compound & symmetry & case & theory & remark & result \\
\hline
hafnium disulfide & R$\bar{3}$m & in the unit cell of MoS$_2$ & r2SCAN+rVV10 & - & mean nearest-neighbor separation 2.460 angstrom; average distance from the Hf site to its 6 nearest neighbors 2.460 angstrom \\
Co$_2$AlSi$_2$ & P$\bar{3}$m1 & sheared by +2.25% between the [1$\bar{1}$00] and [11$\bar{2}$0] axes & r²SCAN & - & mean nearest-neighbor separation 2.266 angstrom; minimum first-shell distance around Co 2.246 angstrom; maximum first-shell bond length around cobalt 2.718 angstrom \\
Ba2Ca2Zn2AsPBi2 & Cm & on the lattice of Ba2Ca2Cd2AsPBi2 & r²SCAN & - & mean nearest-neighbor separation 2.911 angstrom \\
La$_2$RhIn$_4$Pb$_2$ & I4/mmm & in the unit cell of La$_2$RhIn$_4$Ge$_2$ & r²SCAN & - & mean nearest-neighbor separation 2.907 angstrom; average distance from the Pb site to its 9 nearest neighbors 3.195 angstrom \\
Hf$_4$Se$_3$Te$_5$ & - & 2D sheet & r²SCAN & - & mean nearest-neighbor separation 2.757 angstrom; vertical distance between the top and bottom atoms 3.641 angstrom; length of lattice vector a 3.916 angstrom; cell parameter along the b axis 13.55 angstrom; average distance from the Hf site to its 6 nearest neighbors 2.807 angstrom \\
Pd$_5$PtSn$_8$ & P2/m & sheared by +3.6% between the [001] and [010] axes & r²SCAN & - & mean nearest-neighbor separation 2.704 angstrom; minimum first-shell distance around Sn 2.667 angstrom; maximum first-shell bond length around tin 3.088 angstrom \\
SrYMg$_4$Pt$_2$ & Amm2 & under uniaxial strain of +2% in the [100] direction, other dimensions fixed & r²SCAN & - & mean nearest-neighbor separation 2.831 angstrom; minimum first-shell distance around Y 2.992 angstrom; maximum first-shell bond length around yttrium 3.510 angstrom \\
In$_4$Al$_3$P$_5$Bi$_2$ & R3m & in the unit cell of In$_4$Ga$_3$P$_5$Bi$_2$ & r²SCAN & - & mean nearest-neighbor separation 2.680 angstrom; average distance from the Al site to its first coordination shell 2.588 angstrom \\
BeCd$_3$SeTe$_3$ & Amm2 & in the unit cell of BeZn$_3$SeTe$_3$ & PBEsol & - & mean nearest-neighbor separation 2.424 angstrom; average distance from the Cd site to its 4 nearest neighbors 2.612 angstrom \\
nitrous oxide & Pnma & sheared by +1.12% between the [001] and [100] axes & HSE06+D3 & - & mean nearest-neighbor separation 1.146 angstrom; minimum first-shell distance around N 1.125 angstrom; maximum first-shell bond length around nitrogen 1.187 angstrom \\
Hf$_3$FeIr$_2$ & P4/mmm & (001) biaxial strain, ε$_∥$ = +2.4%, ε$_⊥$ = 0 & r²SCAN & - & mean nearest-neighbor separation 2.817 angstrom; minimum first-shell distance around Hf 2.803 angstrom; maximum first-shell bond length around hafnium 3.306 angstrom \\
HfPdP & P$\bar{6}$2m & in the unit cell of HfPdAs & r²SCAN & - & mean nearest-neighbor separation 2.530 angstrom; average distance from the P site to its first coordination shell 2.586 angstrom \\
silica & Cc & (001) biaxial strain, ε$_∥$ = +1.5%, ε$_⊥$ = 0 & HSE06 & - & mean nearest-neighbor separation 1.606 angstrom; minimum first-shell distance around O 1.602 angstrom; maximum first-shell bond length around oxygen 1.610 angstrom \\
MgRh$_6$Pt & C2/m & in the unit cell of MgRh$_6$Ni & PBEsol & - & mean nearest-neighbor separation 2.654 angstrom; average distance from the Pt site to its 12 nearest neighbors 2.674 angstrom \\
manganese telluride & P6$_3$/mmc & (0001) biaxial strain, ε$_∥$ = +2%, ε$_⊥$ = 0 & PBEsol & - & mean nearest-neighbor separation 2.820 angstrom; minimum first-shell distance around Te 2.820 angstrom; maximum first-shell bond length around tellurium 2.820 angstrom \\
La$_4$AgS$_7$ & C2/m & (010) biaxial strain, ε$_∥$ = +2.4%, ε$_⊥$ = 0 & r²SCAN & - & mean nearest-neighbor separation 2.711 angstrom; minimum first-shell distance around La 2.778 angstrom; maximum first-shell bond length around lanthanum 3.655 angstrom \\
AgH$_4$C$_2$N$_3$Se$_2$ & P2$_1$/c & in the unit cell of AgH$_4$C$_2$N$_3$S$_2$ & rVV10 & - & mean nearest-neighbor separation 1.345 angstrom; average distance from the Se site to its first coordination shell 1.866 angstrom \\
La$_4$NiO$_8$ & Cmmm & sheared by +1.5% between the [010] and [001] axes & r²SCAN & - & mean nearest-neighbor separation 2.079 angstrom; minimum first-shell distance around Ni 1.829 angstrom; maximum first-shell bond length around nickel 1.993 angstrom \\
Ge$_5$Si$_{10}$C & P3m1 & (0001) biaxial strain, ε$_∥$ = +2%, ε$_⊥$ = 0 & r²SCAN & - & mean nearest-neighbor separation 2.324 angstrom; minimum first-shell distance around Si 1.930 angstrom; maximum first-shell bond length around silicon 2.434 angstrom \\
TaNb5Mo6 & Immm & +3% biaxial strain in the (100) plane, other dimensions held & r²SCAN & - & mean nearest-neighbor separation 2.817 angstrom; minimum first-shell distance around Ta 2.818 angstrom; maximum first-shell bond length around tantalum 2.872 angstrom \\
TiRhAgAl & I-4m2 & on the lattice of TiCoAgAl & r²SCAN & - & mean nearest-neighbor separation 2.704 angstrom; average distance from the Rh site to its 12 nearest neighbors 2.727 angstrom \\
B3 beryllium selenide & - & (111) biaxial strain, ε$_∥$ = -3%, ε$_⊥$ = 0 & HSE06 & - & mean nearest-neighbor separation 2.176 angstrom; minimum first-shell distance around Be 2.176 angstrom; maximum first-shell bond length around beryllium 2.204 angstrom \\
As & P42/mnm & - & rev-vdW-DF2 & doubtful & mean nearest-neighbor separation 2.443 angstrom; length of lattice vector a 3.921 angstrom; unit-cell parameter c 5.412 angstrom; average distance from the As site to its first coordination shell 2.443 angstrom \\
Ta$_5$Mn & Cmmm & (001) biaxial strain, ε$_∥$ = -4.5%, ε$_⊥$ = 0 & r²SCAN & - & mean nearest-neighbor separation 2.651 angstrom; minimum first-shell distance around Ta 2.584 angstrom; maximum first-shell bond length around tantalum 3.213 angstrom \\
Au$_5$Cd$_4$ & I4/mmm & in the unit cell of Au$_5$Ag$_4$ & r²SCAN & - & mean nearest-neighbor separation 2.868 angstrom; average distance from the Cd site to its 12 nearest neighbors 2.924 angstrom \\
Cs2LiCrBr6 & P-3m1 & spins 120° spiral & PBEsol & - & mean nearest-neighbor separation 2.761 angstrom \\
Ag$_3$AsO$_3$ & R3c & (0001) biaxial strain, ε$_∥$ = +1.5%, ε$_⊥$ = 0 & r²SCAN & - & mean nearest-neighbor separation 1.981 angstrom; minimum first-shell distance around Ag 2.271 angstrom; maximum first-shell bond length around silver 2.587 angstrom \\
YNi$_2$Ga & P6$_3$/mmc & (0001) biaxial strain, ε$_∥$ = -4.5%, ε$_⊥$ = 0 & r²SCAN & - & mean nearest-neighbor separation 2.455 angstrom; minimum first-shell distance around Ga 2.342 angstrom; maximum first-shell bond length around gallium 2.342 angstrom \\
BaLuTe$_2$H & P4/mmm & in the unit cell of BaLuTe$_2$F & HSE06 & - & mean nearest-neighbor separation 2.795 angstrom; average distance from the H site to its 2 nearest neighbors 2.176 angstrom \\
Si$_2$C$_3$ & Imma & in the unit cell of Ge$_2$C$_3$ & r2SCAN+D3(BJ) & - & mean nearest-neighbor separation 1.687 angstrom; average distance from the Si site to its first coordination shell 1.955 angstrom \\
MgCd$_4$Zn$_3$S$_8$ & P3m1 & under uniaxial strain of +1.6% in the [0001] direction, other dimensions fixed & r²SCAN & - & mean nearest-neighbor separation 2.432 angstrom; minimum first-shell distance around Mg 2.449 angstrom; maximum first-shell bond length around magnesium 2.467 angstrom \\
Y$_5$Se$_4$S & I4/mmm & in the unit cell of La$_5$Se$_4$S & r²SCAN & - & mean nearest-neighbor separation 2.912 angstrom; average distance from the Y site to its 6 nearest neighbors 3.044 angstrom \\